the reaction (CH3)3CNH2* → CH3C(CH2)(CH3)NH2* + H* on Mo(110) precovered with 1.7 C6H6 per nm², 1.75 nm² cell by harmonic transition-state theory on optB88-vdW//rev-vdW-DF2 (remark: the same calculation in rev-vdW-DF2 missed its lab check on clean surfaces' barriers; any barrier to entering the layer is left out; may be too fast, as any rise to the separated fragments isn't counted) -> log10 of the reaction probability per collision from the gas (300 °C, if the layer doesn't block it) 0.0
an adatom of vanadium on free-standing monolayer 2H-WS2 by r2SCAN+rVV10 (remark: such values missed their lab check) -> transition level above valence band (+2/+1) -0.38 eV, transition level below conduction band (+2/+1) 2.36 eV, transition level relative to the vacuum level (+2/+1) -6.34 eV, transition level above valence band (+1/0) 0.98 eV, transition level below conduction band (+1/0) 0.99 eV, transition level relative to the vacuum level (+1/0) -4.97 eV
(110)-oriented germanium in which every top surface atom carries one H atom, etch step (*Ge)(*GeH)2GeF + HF(g) + HF(g) → (*GeH)2GeF2 + *GeH + HF(g) (HF breaking the Ge-Ge back bond, with a second HF as the proton's relay), simulation cell of 1.36 nm² by HSE06-D3(BJ)//r2SCAN+rVV10 with a ωB97M-V cluster correction (remark: r2SCAN+rVV10 missed its lab check on barriers; the relay never takes the proton) -> activation barrier (from the adsorbed state) 2.04 eV, transition-state energy (relative to the separated reactants) 1.21 eV, reverse barrier (from the adsorbed products) 1.58 eV
CHCCHCC/Ir(100) by RPBE//rev-vdW-DF2 (remark: the same calculation in rev-vdW-DF2 missed its lab check) -> formation energy (against CH4(g) and H2(g)) 6.76 eV
a-InGaZnO (In:Ga:Zn = 1:1:2), In atom (bonded to 5 O; 3.88 Å from the defect) at an O vacancy holding one H (charge -1; as H on metal; the missing O was bonded to 1 In, 1 Ga and 1 Zn; nearest metals Ga at 1.7 Å, In at 2.2 Å, Zn at 2.4 Å, Zn at 3.1 Å and Zn at 3.2 Å) by LAK on r2SCAN geometries (remark: such values missed their lab check, which had only other elements; a learned potential made the glass; it may ionize in a larger cell; metals trap two of the electrons, and in HSE06 such forms are almost never as stable as charge +1) -> quadrupole coupling C_Q of ¹¹⁵In 224 MHz
clean MgO(100), F atom (bonded to Cl, and to Mg of the surface; one of 2 alike) of intact adsorbed ClF3, areal coverage of 0.71 per square nanometer by HSE06 ΔSCF on r2SCAN+rVV10 geometries (remark: not checked against measurements; at best metastable, as a reacted form is lower; less sure, as electrons probably drifted into a level that the hole pulls down) -> core-level F 1s binding-energy shift (relative to F bonded to Cl in gaseous ClF3, F-Cl 1.71 Å) -3.18 eV
Zr diffusion along the Σ3 (112)[1-10] symmetric tilt grain boundary in fcc Cu by DFT-r2SCAN (remark: this method missed its lab check) -> segregation energy from its most stable site in bulk Cu (negative if bound) -0.71 eV
amorphous oxide of In and Ga in the atomic ratio 1:1, O atom (bonded to 2 In and 2 Ga; 2.88 Å from the defect) at interstitial H (charge -1; as H on metal; nearest metals Ga at 1.6 Å, In at 2.0 Å, Ga at 2.7 Å, In at 2.7 Å and Ga at 3.3 Å) by LAK on r2SCAN geometries (remark: such values missed their lab check; a learned potential made the glass; usually not the lowest form at this charge) -> quadrupole coupling C_Q of ¹⁷O -2.43 MHz
4H-SiC(0001) with single-bilayer steps and hydrogen passivation everywhere but the reaction site, reaction H(g) + NH2* → NH* + H2(g) (abstraction by a radical) at a surface C atom at a step's edge, neighbouring C atom carrying H, lateral cell area 2.62 nm² by ωB97M-V//r2SCAN+rVV10 (remark: r2SCAN+rVV10 missed its lab check on barriers) -> activation barrier (from the adsorbed state) 0.27 eV, transition-state energy (relative to the separated reactants) 0.30 eV, reverse barrier (from the adsorbed products) 0.88 eV, overall barrier (largest rise from any state to a later one, desorption included) 0.30 eV
decomposition of Si3H8* to SiH3SiHSiH3* + H* over silicon-terminated Mo3Si(110) with preadsorbed iodine (5.9 atoms/nm²), in-plane cell area 1.35 nm² by harmonic transition-state theory on optB88-vdW//rev-vdW-DF2 (remark: the same calculation in rev-vdW-DF2 missed its lab check on clean surfaces' barriers; the layer rearranges into a higher form than its reference, and a lower one may exist) -> log10 of the reaction probability per collision from the gas (300 °C, if the layer doesn't block it) -13.0
bixbyite In2O3 (Ia-3), Si on In's site next to Si on In's site, in its lowest form at each charge by DD-r2SCAN (remark: not checked against measurements) -> relaxation volume (charge +2, Fermi level at the valence band top) -17.6 Å³, relaxation volume (charge +2, Fermi level at the conduction band bottom) -6.2 Å³, slope of the formation energy with tensile biaxial strain in the (001) plane (charge +2, Fermi level at the valence band top, minimum over orientations) 86 meV/%, slope of the formation energy with tensile biaxial strain in the (001) plane (charge +2, Fermi level at the valence band top, maximum over orientations) 306 meV/%, slope of the formation energy with tensile strain under uniaxial stress along [110] (charge +2, Fermi level at the valence band top, minimum over orientations) -32 meV/%, slope of the formation energy with tensile strain under uniaxial stress along [110] (charge +2, Fermi level at the valence band top, maximum over orientations) 131 meV/%
Ce-alloyed polar Pca2₁ Hf0.5Zr0.5O2 with Ce on 12.5% of cation sites, (111) layer under equibiaxial strain of 0%, one Hf14Zr14Ce4O64 special quasi-random cell, domain-wall-free switching through Pbcm with oxygen displaced across the cation layers by DFT (LDA) (remark: the same calculation in r2SCAN+rVV10 missed its lab check; real films switch at far lower fields) -> intrinsic coercive field from the path's steepest slope (forward) 15.9 MV/cm, intrinsic coercive field from the path's steepest slope (backward) 16.0 MV/cm
amorphous oxide of Ga and Zn in the atomic ratio 1:2, O atom (neighbours Ga at 1.82 Å (which has 4 O), Zn at 1.92 Å (4 O), Zn at 1.94 Å (4 O)), melt-quench model no. 3, without defects, 1 eV smearing, energy calibration from the experimental ZnO peak position by LAK with a full core hole on r2SCAN geometries (remark: such values missed their lab check; a learned potential made the glass) -> onset of the O K-edge absorption (where the cross-section reaches 0.25 Mb) 532.06 eV, centroid of the O K-edge absorption (over 528 to 548 eV) 538.47 eV, peak energy of the O K-edge absorption (1st of 2 peaks) 536.9 eV, peak energy of the O K-edge absorption (2nd of 2 peaks) 543.5 eV
OH-terminated amorphous InGaZnO4 (6.9 OH nm⁻²), band of the O-H stretch of OH bonded to two Zn (one mode per cell) at the reacting site after the step O-H* + O-AlMe2* → (O)2AlMe* + CH4 (earlier: AlMe3 monomer binds at O-H and loses Me as CH4), in-plane cell area of 1.2 nm² by DFT-PBEsol (remark: not checked against measurements; one small patch, and a learned potential made the glass; another conformer than in r2SCAN+rVV10; the product may have lower forms) -> infrared intensity (per cell, field normal to the surface) 14 km/mol
cluster of 2 Fe atoms on the bare RuO2(110) surface, without surface reaction by DFT-PBEsol (remark: the same calculation in r2SCAN+rVV10 missed its lab check; the slab's magnetism may be an artefact) -> energy of the heaped or upright form less the flat-lying form 2.38 eV
clean Cu2O(111), Si atom (in SiH3; bonded to 3 H, and to O and Cu of the surface) of reacted SiH4 (split into SiH3 (on Cu and O) and H (on Cu)), areal coverage of 0.81 per square nanometer by PBEsol ΔSCF on r2SCAN+rVV10 geometries (remark: its lab check passed, but had no case like this; another termination may be more stable; the surface is metastable, as it has a lower form; includes a rearrangement of the slab; other products may be lower) -> core-level Si 2p3/2 binding energy (from the vacuum level of the adsorbate-free surface, calibrated to one measured line) 106.27 eV
monoclinic ZrO2 (P21/c), Nb on Zr's site next to a vacancy of O, charge -1, spin 1, on the O site with 4 Zr at a mean 2.21 Å, about C1 symmetry, nucleus: O with 2 Zr at 2.01 to 2.09 Å and 1 Nb at 2.14 Å, 2.14 Å from the atom with the most spin by r2SCAN on HSE06 geometries -> quadrupole coupling eQVzz/h of ¹⁷O -1.27 MHz, net spin on the atom (in its Voronoi cell) 0.070 electrons
amorphous In-Ga oxide (In:Ga = 2:1), In atom (bonded to 6 O; 3.34 Å from the defect) at interstitial H (charge -1; as H on metal; nearest metals In at 1.9 Å, In at 1.9 Å, Ga at 2.3 Å, In at 3.2 Å and Ga at 3.3 Å) by DFT-r2SCAN (remark: not checked against measurements; a learned potential made the glass; usually not the lowest form at this charge; without the cell's charged background, about 0.2 eV higher per unit of positive charge; with the core hole its sign may differ) -> initial-state In 1s binding-energy shift (relative to its element's mean in the defect-free film) -0.16 eV, initial-state In 1s binding-energy shift (relative to the same atom without the defect) 0.07 eV
polar orthorhombic (Pca21) ZrO2 with La on 6.25% of the cation sites and compensating vacancies on 1.56% of the O sites, (001) layer under equibiaxial strain of -3%, one Zr30La2O63 special quasi-random cell, domain-wall-free switching through Pbcm with oxygen displaced across the cation layers by DFT-r2SCAN (remark: not checked against measurements) -> switching barrier 104.1 meV per formula unit, energy of the reversed state relative to the start, with the dopants left in place 6.4 meV per formula unit, spontaneous polarization (half the charge switched along c) 62.7 μC/cm²
a-InGaZnO (In:Ga:Zn = 1:2:1), In atom (bonded to 6 O; 3.63 Å from the defect) at interstitial H (charge -1; as H on metal; nearest metals Zn at 1.6 Å, Ga at 1.8 Å, Ga at 2.6 Å, Ga at 3.2 Å and In at 3.2 Å) by HSE06 on r2SCAN geometries (remark: such values missed their lab check, which had only other elements; a learned potential made the glass; usually not the lowest form at this charge; includes a lasting rearrangement of the glass) -> quadrupole coupling C_Q of ¹¹⁵In 300 MHz
interstitial H atom close to the interface of a-Al2O3 with bixbyite-type In2O3(001), 7.3 Å deep on the bixbyite In2O3 side of interface 1, +1 charge state bonded to 1 O, -1 charge state bonded to 2 In by DFT-r2SCAN (remark: one site in one model; its depth differs with its charge; the same calculation in HSE06 missed its lab check) -> effective correlation energy U (charge 0) -2.79 eV
InSb (110) surface, otherwise clean, reaction AsH3(g) + CH3* → AsH2* + CH4(g) (exchange with a surface group; the molecule's H atom bonds to the surface group's C atom, and the rest of the molecule stays on the surface) at a surface In atom, neighbouring Sb atom carrying H, lateral cell area 1.80 nm² by RPBE//r2SCAN+rVV10 (remark: not checked against measurements) -> activation barrier (from the adsorbed state) 1.07 eV, transition-state energy (relative to the separated reactants) 1.06 eV, reverse barrier (from the adsorbed products) 1.78 eV
baddeleyite-type HfO2, Tc substitutional on Hf, charge +1, spin 1, about C1 symmetry, nucleus: Hf with 7 O at 2.03 to 2.24 Å, 3.41 Å from the atom with the most spin by r2SCAN on HSE06 geometries (remark: hardly checked against measurements for such a metal; the isotropic part lacks core polarization) -> isotropic ¹⁷⁷Hf hyperfine coupling a 8.72 MHz, axial ¹⁷⁷Hf hyperfine coupling b (A∥ = a + 2b) 0.62 MHz
a-Ga2O3, one N2 molecule, closest guest–host pair N···O at 2.26 Å, in one cell's bottleneck centred 1.81 Å from the nearest atom of the glass without the guest by transition-state theory on r2SCAN+rVV10 (remark: not checked against measurements; a learned potential made the glass; bonds of the glass change; for the intact gas, which may also react with the glass; the barrier is only a lower bound for its path; uncertain by an order of magnitude or more; a real film may be far more permeable) -> log10 of the permeability in mol/(m s Pa) (that cell's, dilute gas, 25 °C) -74.3, log10 of the permeability in mol/(m s Pa) (that cell's, dilute gas, 200 °C) -52.6, log10 of the permeability in mol/(m s Pa) (that cell's, dilute gas, 400 °C) -41.5
wurtzite-type Al0.67Sc0.33N doped with hafnium on 4.17% of the cation sites and carbon on 4.17% of the anion sites, no applied stress, one quasirandom Al30Sc16Hf2C2N46 supercell, single-domain homogeneous reversal by way of the h-BN-type structure by DFT (LDA) (remark: not checked against measurements) -> switching barrier 39.5 meV per formula unit, energy of the reversed state relative to the start, with the dopants left in place 7.7 meV per formula unit, spontaneous polarization (half the charge switched along c) 97.5 μC/cm²
zinc-blende InP (F-43m), Pd on In's site, net spin 3 μB at charge 0 and 2 μB at charge -1 by DFT-HSE06 (remark: the spin is unsure; such values missed their lab check) -> emission width at 0 K (electron capture at charge 0) 0.13 eV, emission width at 0 K (hole capture at charge -1) 0.13 eV
amorphous In-Zn oxide (In:Zn = 1:5), O atom (bonded to 1 In and 3 Zn; 3.59 Å from the defect) at an O vacancy (charge +2; the missing O was bonded to 4 Zn; nearest metals Zn at 1.9 Å, Zn at 2.2 Å, Zn at 2.5 Å, Zn at 2.5 Å and Zn at 3.3 Å) by DFT-r2SCAN (remark: such values missed their lab check; a learned potential made the glass) -> quadrupole coupling C_Q of ¹⁷O -2.18 MHz, field-gradient asymmetry η 0.89
ordered Hf0.5Zr0.5O2 (Pc, monoclinic), Ga_Hf-N_O pair, polar orthorhombic phase, Hf and Zr in alternate (001) planes, charge +3, spin 1/2, on the O site with 1 Hf and 2 Zr at a mean 2.11 Å, about C1 symmetry, nucleus: Hf with 7 O at 2.09 to 2.27 Å, 2.98 Å from the atom with the most spin by PBEsol on HSE06 geometries -> net spin on the atom (in its Voronoi cell) 0.008 electrons
low quartz (SiO2), F_O-v_O pair, N↑ − N↓ equivalent to 1 μB at q = +2 and 0 μB at q = +1, higher-lying local minimum at q = +1 by DFT-HSE06 (remark: one charge is never the lowest (negative U); the pair isn't bound at some charges) -> mass-weighted displacement ΔQ between the charge states (+2/+1) 3.67 amu^½ Å, largest displacement of an atom between the charge states (+2/+1) 0.56 Å
the reaction MoF2* + H* → MoF* + HF* on Mo/Si-terminated tetragonal MoSi2(110) by optB88-vdW//rev-vdW-DF2 (remark: this method puts whole depositions too far uphill) -> reaction energy (each species adsorbed separately) 1.29 eV
ordered Mg0.5Zn0.5O (Pmc2_1, orthorhombic), La_Mg center, alloy with an ordered atomic arrangement by DFT-r2SCAN -> distance from the La atom to its nearest neighbour, O (charge +1) 2.24 Å, displacement of the La atom from the lattice site (charge +1) 0.03 Å
antipolar o-HfO2 (Pbca) with 12.5% of cation sites occupied by Y and 6.25% by Mo, relaxed lattice parameters and positions (zero stress), one Hf26Y4Mo2O64 SQS, no configurational averaging by DFT (LDA) (remark: not checked against measurements) -> shortest edge of the pseudocubic cell 4.981 Å, middle edge of the pseudocubic cell 5.029 Å, longest edge of the pseudocubic cell 5.198 Å